formula & symmetry & case & method & remark & result \\
\hline
In-Ga-Zn oxide (amorphous, 1:2:1 metal atomic ratio) & - & Zn atom (bonded to 5 O; to 4 O without the defect; 3.23 Å from the defect) at an O vacancy (charge 0; the missing O was bonded to 1 In, 1 Ga and 1 Zn; nearest metals In at 1.3 Å, Ga at 1.7 Å, Zn at 3.2 Å, In at 3.4 Å and Zn at 3.5 Å) & r2SCAN & not checked against measurements; a learned potential made the glass; includes a lasting rearrangement of the glass; with the core hole its sign may differ & ΔE_B(Zn 1s, initial state) with respect to the pristine-film Zn average 0.13 eV; initial-state Zn 1s core-level binding energy shift relative to the same atom in the defect-free structure 0.06 eV \\
hexagonal Ti & P63/mmc & (10-11) cleavage, bulk interplanar distance at the cut d = 1.86 Å & r2SCAN & in r2SCAN the structure is unstable, or nearly so, even before it's strained; r2SCAN probably overstates the clean faces' magnetism & largest local moment μ_max for a cleavage gap opened by 2.6 Å without relaxation 0.80 Bohr magnetons; largest local moment μ_max for a cleavage gap opened by 3.6 Å without relaxation 0.86 Bohr magnetons; largest site magnetic moment with the two halves moved rigidly far apart 0.92 Bohr magnetons \\
OH-terminated α-cristobalite SiO2(101) with 4.9 OH nm⁻² as single silanols & - & reaction O-AlMeCl* + N2H4 → O-AlCl(NHNH2)* + CH4 (co-reactant's ligand exchange; following O-H* + AlMe2Cl → O-AlMeCl* + CH4; the grafted Al is bonded to one O and one OH of the surface), calculated in a cell of 1.63 square nanometers & HSE06-D3(BJ)//r2SCAN+rVV10 & - & vacuum-referenced LUMO level of the slab after the step and desorption of any gaseous product -1.65 eV \\
added Cr atom in a-SiN:H (H content 20 at.%) & - & Fermi level at the middle of the band gap & r2SCAN & not checked against measurements; the glass is a bond-switching model; no lower charge was tried; the guest binds to a flaw of the glass in some cells & stable charge state q 0.00 e \\
cubic Sc2O3 & - & Ta-on-Sc substitution, Wyckoff position 24d, coordinated by 6 O at an average distance of 2.12 Å & r2SCAN & the spin is unsure & μ_Ta in the PAW sphere at defect charge state q = -1 0.50 Bohr magnetons; μ_Ta in the PAW sphere at defect charge state q = -3 0.47 Bohr magnetons \\
2H-MoS2 & P63/mmc & Ti-on-Mo substitution neighboring a N-on-S substitution, 2H polytype, at the measured lattice, charge -1, Cs symmetry, local vibrational mode: the 5th highest of 5, mostly of atoms other than the defect's N, in a phonon gap & r2SCAN & its lab check passed, but had no case like this & harmonic frequency 264 cm⁻¹; harmonic wavenumber (³⁴S in place of ³²S at a nearby S) 261 cm-1 \\
rhombohedral ZnInGaO4 & R3m & Pb-on-Zn substitution, ordered approximant, +2 charged defect, excl. free-carrier scattering, directional avg. & HSE06 (partly with r2SCAN force constants) + T-matrix and Boltzmann transport & the same calculation in r2SCAN missed its lab check on dopants that give free carriers; the defect's scattering is probably a little low; the real, disordered material conducts heat much less well & 300 K lattice thermal conductivity at a defect density of 1E17 cm-3 24.6 W/(m K); 300 K lattice thermal conductivity at a defect density of 1E18 cm-3 24.4 W/(m K); phonon thermal conductivity at room temperature and a defect density of 1 × 10¹⁹ cm⁻³ 22.8 W/(m K); phonon thermal conductivity at room temperature and a defect density of 1 × 10²⁰ cm⁻³ 17.0 W/(m K); phononic thermal conductivity at room temperature with 1 × 10²¹ defects per cubic centimetre 8.83 W/(m K) \\
vacuum-separated ZrO2 (011) slab containing 8 cation planes and constructed from the non-centrosymmetric orthorhombic structure (space group Pca2_1) & - & bare slab, polar direction along c & r2SCAN+rVV10 & not checked against measurements; includes the effect of the field from its faces' net charge; it may have no barrier to the lower form; only metastable & surface excess energy per unit area relative to the parent crystal, averaged over both sides 1.937 J m-2; ΔE vs. bulk monoclinic (P21/c) 606.6 meV per cation; E_rel with respect to the lowest minimum located for this film 109 meV per cation \\
intermediate of the gas-phase protolysis ScCp3 + N2H4 → Sc(NH2NH)Cp2 + CpH & - & spin singlet, having only the reactant's H-N and the product's Sc-N among the reacting bonds & ωB97M-V//ωB97X-D3(BJ) & not checked against measurements & relative enthalpy ΔH at 298 K (isolated reactants taken as zero) -23.0 kJ mol⁻¹ \\
uncovered (111) face of CoSi2 with a terminal silicon–cobalt–silicon trilayer & - & C atom (in CH3In; bonded to 3 H and In) of reacted InMe3 (split into CH3In (on Co and Si), CH3 (on Co and Si) and CH3 (on Si)), adsorbate coverage of 0.91 per nm² & PBEsol ΔSCF on r2SCAN+rVV10 geometries & not checked against measurements; other products may be lower & work-function-corrected C 1s BE shift (adsorbate-free surface Φ added) relative to C coordinated to 3 H and one In in trimethylindium (TMI) vapor -0.55 eV \\
gaseous SbMe2(OSiMe3) & - & name: dimethyl(trimethylsiloxo)antimony & G0W0@ωB97X-D3(BJ)//ωB97X-D3(BJ) & not checked against measurements & BE of occupied level 8 (levels counted from the highest, degeneracies grouped) 13.8 eV; BE of occupied level 9 (levels counted from the highest, degeneracies grouped) 14.2 eV; BE of occupied level 10 (levels counted from the highest, degeneracies grouped) 14.5 eV; BE of occupied level 11 (levels counted from the highest, degeneracies grouped) 15.4 eV; BE of occupied level 12 (levels counted from the highest, degeneracies grouped) 17.4 eV; BE of occupied level 13 (levels counted from the highest, degeneracies grouped) 22.0 eV \\
Al(CH3)Cl* → Al(CH3)* + Cl* on Al/Ru-terminated RuAl(110) & - & - & rev-vdW-DF2 & this method missed its lab check & activation energy from the adsorbed reactant 0.08 eV \\
TiSi & Pnma & Ga migration by the vacancy mechanism, on Si's site, paired with a vacancy of Si, axes b < c < a & r2SCAN & - & Bader charge on Ga in the most stable configuration -0.99 e; local magnetic moment on Ga in the most stable configuration 0 Bohr magnetons; defect-induced volume change upon relaxation, lowest-energy state -0.4 Å^3; nearest gallium-silicon separation in the lowest-energy state 2.43 Å; nearest gallium-titanium separation in the lowest-energy state 2.59 Å \\
fcc-Rh(111)/melt-quenched-W2N/fcc-Rh(111) stack with a barrier of about 10 Å & - & most stable of 3 small sampled cells, bottom-to-top order, close-packed rows aligned, the two electrodes aligned & PBEsol & the same calculation in r2SCAN missed its lab check; a learned potential made the glass & W_sep (rigid) at the weakest rigid cut 4.14 J m-2; work of separation with relaxation, at the weakest rigid cut 4.04 J m-2; rigid W_sep between the lower Rh and the W2N 5.96 J m-2; rigid W_sep at the W2N/upper Rh interface 6.21 J m-2 \\
zinc-blende InP & F-43m & Ga-on-P substitution, charge +3, spin 1/2, about Cs symmetry, nucleus: In with 4 P at 2.53 to 2.63 Å, 3.66 Å from the atom with the most spin, mean of 2 alike & HSE06 & this charge is never the stable one; the isotropic part lacks core polarization & isotropic hyperfine coupling constant a_iso for ¹¹⁵In 22.9 MHz; ¹¹⁵In anisotropic HF coupling A_aniso (A∥ = A_iso + 2A_aniso) 1.49 MHz \\
pristine Mo(110) & - & Si atom (bonded to O and 3 C) of intact adsorbed SiMe3(OH), adsorbate coverage of 0.89 per nm² & r2SCAN ΔSCF on r2SCAN+rVV10 geometries & not checked against measurements & initial-state part of the Si 2p3/2 shift (relative to Si bonded to O and 3 C in gaseous SiMe3(OH), after adding the adsorbate-free surface's work function) 1.59 eV \\